Calculated properties

film of hexagonal GdInO3 (10-10) on orthorhombic Zn2SnO4 (001) [spinel (100)] by r2SCAN+rVV10 -> work per unit area to separate the interface into two free surfaces 1.74 J m-2, shortest interatomic distance across the interface 2.00 Å, interfacial dipole energy -0.21 eV
perovskite Ti3AlN (110)/monoclinic AlWO4 (20-1) interface by r2SCAN+rVV10 with HSE06 band edges (remark: this method failed a lab check: a barrier's change between two metals on one substrate) -> Schottky barrier Φ_n 0.33 eV, Schottky barrier Φ_p 2.00 eV
interstitial F at the ScSi(010)/Si(001) interface, 1.69×10¹⁴ cm⁻² by DFT-r2SCAN (remark: an idealized interface; this method failed its lab check) -> solute segregation energy ΔE_seg referenced to a bulk-like site in Si -2.22 eV, dopant energy at the interface relative to that in bulk ScSi 0.09 eV, partition energy in ScSi relative to Si -2.31 eV
film of cubic GaN (110) on cubic BP (110) by r2SCAN+rVV10 -> reversible work per unit area to separate the interface into two free surfaces 4.09 J m-2, shortest interatomic distance across the interface 1.58 Å, dipole at the interface -1.39 eV
WTeS/WS2 vdW heterojunction by r2SCAN+rVV10 with HSE06 band edges (remark: this method failed a lab check: barrier for holes) -> VBM of WS2 relative to WTeS 0.174 eV
Co/AlSb (110) contact by r2SCAN with HSE06 band edges (remark: this method failed a lab check: a barrier's change between two contacts on one III–V crystal; this method failed a lab check: a barrier's change between two nitrides or other such compounds on Si or Ge) -> Schottky barrier Φ_n 0.94 eV, Schottky barrier Φ_p 0.63 eV
ZrSiO4 (101)–Pt (001) interface by r2SCAN+rVV10 -> vertical distance across the interface 2.16 Å
Fm-3m ZrN(100) on Cmc21 Cs2S3(110) by r2SCAN+rVV10 with HSE06 band edges (remark: this method failed a lab check: a barrier's change between two metals on one substrate) -> Schottky barrier Φ_n 0.37 eV, Schottky barrier Φ_p 2.05 eV
cubic LaAlO3 (110)/cubic GeTe (110) heterostructure by r2SCAN+rVV10 with HSE06 band edges -> VBM of LaAlO3 relative to GeTe -3.83 eV, CBM of LaAlO3 relative to GeTe 0.76 eV
film of cubic NbC (100) on zircon-type ThSiO4 (110) by r2SCAN+rVV10 -> shortest interatomic distance across the interface 2.24 Å, interfacial dipole energy -0.09 eV
corundum-structured Al2O3 (01−12)–Bi (0001) interface by r2SCAN+rVV10 -> vertical distance across the interface 2.76 Å
monolayer MoSSe (Se side down) on As(0001) by r2SCAN+rVV10 with HSE06 band edges (remark: this method failed a lab check: a barrier's change between two contacts, against spectra) -> Schottky barrier Φ_n 0.672 eV, Schottky barrier Φ_p 1.275 eV
film of cubic TaC (100) on wurtz-stannite AgCd2GaS4 (100) by r2SCAN+rVV10 -> shortest interatomic distance across the interface 2.15 Å, interfacial dipole energy -1.35 eV
film of tetragonal FeNi (001) on scheelite-type CaWO4 (001) by r2SCAN+rVV10 (remark: this method failed a lab check: work of separation) -> work per unit area to separate the interface into two free surfaces 1.33 J m-2
In0.25Ga0.75As0.625P0.375/AlGaAs (18.75% Al) heterostructure on a (110) GaAs substrate by HSE06 with spin–orbit coupling -> CBM of Al0.1875Ga0.8125As relative to In0.25Ga0.75As0.625P0.375 0.135 eV, VBM of In0.25Ga0.75As0.625P0.375 relative to Al0.1875Ga0.8125As 0.000 eV, computed band gap of In0.25Ga0.75As0.625P0.375 1.399 eV, computed band gap of Al0.1875Ga0.8125As 1.534 eV
film of tetragonal Cu2HgSiTe4 (110) on cuprite Cu2O (110) by r2SCAN+rVV10 -> shortest interatomic distance across the interface 2.01 Å
corundum-structured Al2O3 (11−20)–Sb (0001) interface by r2SCAN+rVV10 -> vertical distance across the interface 2.46 Å
orthorhombic BiTaO4 (010)/orthorhombic RuP2 (010) heterostructure by r2SCAN+rVV10 with HSE06 band edges -> VBM of BiTaO4 relative to RuP2 -0.99 eV, CBM of BiTaO4 relative to RuP2 2.18 eV
P4/mmm SrNb4O6(001) on C2/c Li3TaO4(001) by r2SCAN+rVV10 (remark: this method failed a lab check: work of separation) -> work per unit area to separate the interface into two free surfaces 1.99 J m-2
film of rhombohedral Ba3W2O9 (11-20) on rhombohedral LaCuO2 (11-20) by r2SCAN+rVV10 -> work per unit area to separate the interface into two free surfaces 0.75 J m-2, shortest interatomic distance across the interface 2.44 Å, interfacial dipole energy -1.00 eV
Al0.4375Ga0.5625As/Al0.5625Ga0.4375P0.8125Sb0.1875 on GaAs(001) by HSE06 with spin–orbit coupling -> CBM of Al0.5625Ga0.4375P0.8125Sb0.1875 relative to Al0.4375Ga0.5625As -0.357 eV, VBM of Al0.4375Ga0.5625As relative to Al0.5625Ga0.4375P0.8125Sb0.1875 0.076 eV, computed band gap of Al0.4375Ga0.5625As 1.916 eV, computed band gap of Al0.5625Ga0.4375P0.8125Sb0.1875 1.634 eV
a-SiO2/largely crystalline HfO2 with a layer of (Mg,Sc)O_x, Mg:Sc = 50:50 by DFT-r2SCAN (remark: a learned potential made the glass) -> change in threshold voltage -0.277 V, increase in stack thickness 1.809 Å, energy relative to the crystalline oxide, normalised per cation 0.135 eV
Al0.5625Ga0.4375As0.9375Sb0.0625/In0.1875Ga0.8125As0.9375Sb0.0625 on InP(001) by HSE06 with spin–orbit coupling -> CBM of In0.1875Ga0.8125As0.9375Sb0.0625 relative to Al0.5625Ga0.4375As0.9375Sb0.0625 -0.650 eV, VBM of Al0.5625Ga0.4375As0.9375Sb0.0625 relative to In0.1875Ga0.8125As0.9375Sb0.0625 -0.247 eV, computed band gap of Al0.5625Ga0.4375As0.9375Sb0.0625 1.445 eV, computed band gap of In0.1875Ga0.8125As0.9375Sb0.0625 0.548 eV
PtS2/PtSeTe vdW heterojunction by r2SCAN+rVV10 with HSE06 band edges (remark: this method failed a lab check: barrier for holes) -> VBM of PtSeTe relative to PtS2 1.871 eV